DFT results

formula & symmetry & case & theory & calculated smallest direct gap [eV] \\
\hline
In6N5As & P31m & -0.8% uniaxial strain along [11-20] & HSE06 hybrid DFT & 0.333 \\